{"formula": "ScOBr", "sg": "C2/m", "case": "on the lattice of ScOI", "xc": "rVV10", "calculated VBM–CBM gap [eV]": 3.0}
{"formula": "AuAgIn2", "sg": "P3m1", "xc": "WC", "calculated VBM–CBM gap [eV]": 0.0}
{"formula": "MgHg2ZnSe4", "sg": "R3m", "case": "on the lattice of MgHg2ZnS4", "xc": "SCAN0", "calculated VBM–CBM gap [eV]": 2.1}
{"formula": "Ce4Pt3AuIn2", "sg": "Amm2", "xc": "DFT (PBEsol)", "calculated VBM–CBM gap [eV]": 0.0}
{"formula": "CrCu3", "sg": "Pmmn", "xc": "r2SCAN meta-GGA", "remark": "not the ground state", "calculated VBM–CBM gap [eV]": 0.0}
{"formula": "ZrGeO4", "sg": "P4/nbm", "case": "+2% biaxial strain in the (001) plane, other dimensions held", "xc": "rev-vdW-DF2", "calculated VBM–CBM gap [eV]": 3.4}
{"formula": "LuOBiS2", "sg": "P4/nmm", "case": "on the lattice of CeOBiS2", "xc": "HSE06+D3(BJ)", "calculated VBM–CBM gap [eV]": 1.1}
{"formula": "Ba3SnHf2O9", "sg": "P4/mmm", "case": "at 1.5 GPa", "xc": "HSE06@PBE", "calculated VBM–CBM gap [eV]": 4.4}
{"formula": "LaCdPS", "sg": "R-3m", "xc": "DFT (PBEsol)", "calculated VBM–CBM gap [eV]": 0.7}
{"formula": "Hg5S2Se2Te", "sg": "C2/m", "xc": "r2SCAN meta-GGA", "calculated VBM–CBM gap [eV]": 0.0}
{"formula": "MnRuCo3Ni3", "sg": "Amm2", "xc": "r2SCAN meta-GGA", "calculated VBM–CBM gap [eV]": 0.0}
{"formula": "Ga6AlInAs7Sb", "sg": "Cm", "case": "-1.5% uniaxial strain along [001], other dimensions held", "xc": "HSE06 hybrid DFT", "calculated VBM–CBM gap [eV]": 1.2}
{"formula": "LaMn2In2B", "sg": "P4/mmm", "case": "on the lattice of LaRu2In2B", "xc": "DFT (PBEsol)", "calculated VBM–CBM gap [eV]": 0.0}
{"formula": "KHCl2", "sg": "P21/m", "xc": "DD-PBE0", "calculated VBM–CBM gap [eV]": 8.9}
{"formula": "CaInVF6", "sg": "P312", "case": "+1% uniaxial strain along [0001]", "xc": "PBEsol+DMFT", "calculated VBM–CBM gap [eV]": 2.0}
{"formula": "TiAs4", "sg": "Cmmm", "xc": "r2SCAN meta-GGA", "calculated VBM–CBM gap [eV]": 0.0}
{"formula": "Ti2RuSi2", "sg": "P4/mbm", "case": "-2.4% uniaxial strain along [100], other dimensions held", "xc": "DFT (PBEsol)", "calculated VBM–CBM gap [eV]": 0.0}
{"formula": "RuGeO4", "sg": "Cmmm", "case": "on the lattice of RuWO4", "xc": "PBEsol+DMFT", "calculated VBM–CBM gap [eV]": 0.0}
{"formula": "Zr2AuAl3", "sg": "R-3m", "xc": "GW (G0W0 from PBE)", "calculated VBM–CBM gap [eV]": 0.0}
{"formula": "In3CuO", "sg": "P4/mbm", "case": "on the lattice of Sc3CuO", "xc": "r2SCAN meta-GGA", "calculated VBM–CBM gap [eV]": 0.0}
{"formula": "CaCu2Si2", "sg": "I4/mmm", "xc": "WC", "calculated VBM–CBM gap [eV]": 0.0}
{"formula": "Sc2CrAu9", "sg": "P4/mmm", "xc": "LAK", "calculated VBM–CBM gap [eV]": 0.0}
{"formula": "Br", "sg": "Cmce", "case": "at 4 GPa", "xc": "rVV10", "calculated VBM–CBM gap [eV]": 1.0}
{"formula": "Pb3ZnSe3Te", "sg": "Pmm2", "xc": "HSE06 hybrid DFT", "calculated VBM–CBM gap [eV]": 0.8}
{"formula": "NbAlF3", "sg": "Pm-3m", "case": "on the lattice of NbInF3", "xc": "r2SCAN-L", "calculated VBM–CBM gap [eV]": 0.0}
{"formula": "Hf2Ir2Zn", "sg": "P4/mbm", "xc": "DFT (PBEsol)", "calculated VBM–CBM gap [eV]": 0.0}
{"formula": "Co2Pb3", "sg": "P-3m1", "xc": "WC", "calculated VBM–CBM gap [eV]": 0.0}
{"formula": "PtV2S6", "sg": "C2/m", "case": "at 1.5 GPa", "xc": "HSE06+D3(BJ)", "calculated VBM–CBM gap [eV]": 0.0}
{"formula": "W4Se5S3", "sg": "Cm", "case": "-1.5% uniaxial strain along [010]", "xc": "rev-vdW-DF2", "calculated VBM–CBM gap [eV]": 0.9}
{"formula": "NbMo3Se2Te6", "sg": "P3m1", "xc": "HSE06 hybrid DFT", "calculated VBM–CBM gap [eV]": 0.0}
{"formula": "Sc2In3AlN6", "sg": "P3m1", "case": "+3.6% biaxial strain in the (0001) plane, other dimensions held", "xc": "DD-r2SCANH", "calculated VBM–CBM gap [eV]": 2.2}
{"formula": "Ag4Sn", "sg": "R-3m", "xc": "HSE06 hybrid DFT", "calculated VBM–CBM gap [eV]": 0.0}